crystal & symmetry & case & method & remark & result \\
\hline
rhombohedral CsEuS$_2$ & #166 & - & r2SCAN & - & near-Fermi-level density of states (DOS, window half-width ≈ 0.2 eV) 0.563 states/eV per atom; mean magnitude of the group velocity on the Fermi surface 1.396 10⁵ m/s; spin polarisation of the electronic states near the Fermi level 99.98 %; maximum spin magnetic moment on a single atom 6.120 μB \\
tetragonal GaGeMn & #129 & zinc on the manganese site, 1 out of 8 & PBEsol & - & near-Fermi-level density of states (DOS, window half-width ≈ 0.4 eV) 0.544 states/eV per atom; spin polarisation of the electronic states near the Fermi level -26.47 %; total magnetization of the cell 10.68 μB; maximum spin magnetic moment on a single atom 2.129 μB \\
trigonal OZn & #156 & neutral missing oxygen atom (site 1 of 6), 36-atom cell, O-rich growth conditions & mBEEF & doubtful: it includes the strain energy of another functional's geometry & defect formation energy 4.0 eV \\
Co2GaGe & Fm-3m & (110) surface, 4.0 Å film & r2SCAN & doubtful: it includes the strain energy of another functional's geometry & γ$_{surf}$ 1.2 J m⁻² \\
TiAl3-type Pd$_3$Ta & - & - & r²SCAN+rVV10 & - & near-Fermi-level density of states (DOS, window half-width ≈ 0.4 eV) 0.361 states/eV per atom \\
RbCa2Cl5 & Immm & neutral Cu interstitial, 32-atom cell & HSE06 & - & largest host-atom relaxation distance 0.379 Å \\
tetragonal Mg$_3$RhSc$_4$ & #123 & (110) facet, slab thickness = 4.6 Å & PET-OMat-S (machine-learned potential) & - & γ$_{surf}$ 1.0 J m⁻² \\
GaAl3P2As2 & P3m1 & (11-20) surface, 7.9 Å film & HSE06 & - & calculated E$_{gap}$ 2.4 eV \\
ScPdIn2 & - & (001) film, about 11 Å thick (on the ordered crystal's own axes), with Al for the outermost In & HSE06 & - & calculated E$_{gap}$ 0.0 eV \\
monoclinic Ba$_3$LaS$_4$ & #13 & (010) facet, slab thickness = 8.7 Å & vdW-DF2 & - & near-Fermi-level density of states (DOS, window half-width ≈ 0.2 eV) 0.436 states/eV per atom \\
orthorhombic CoCr$_5$ & #65 & - & PBEsol & doubtful; without LO-TO splitting & highest optical phonon frequency at Γ 320 cm^-1 \\
MgO$_2$Zn & - & (001)-oriented film, ~12 Å thick ({110} of the parent cubic lattice) & HSE06@PBE & - & EA 4.3 eV \\
Cd2SnGeAs4 & I-4 & - & r²SCAN+D3(BJ) & - & calculated ε(lowest unoccupied) − ε(highest occupied) 0.000 eV \\
Pb₆SSeTe₄ & No. 1 & neutral Pb antisite on the Te site (site 4 of 4), 36-site supercell & HSE06 & - & calculated ε(lowest unoccupied) − ε(highest occupied) 0.000 eV \\
trigonal MoSe$_4$V & #164 & bismuth on the vanadium site, 1 out of 6 & rVV10 & - & lattice parameter a 3.425 Å; c 25.91 Å; average distance from the dopant site to its 6 nearest neighbors 2.875 Å; atomic volume change ΔΩ/Ω$_0$ 3.544 % \\
tetragonal CaScSe$_2$ & #129 & (100) facet, slab thickness = 7.9 Å & PET-MAD-S 1.6 (machine-learned potential) & - & γ$_{surf}$ 0.9 J m⁻² \\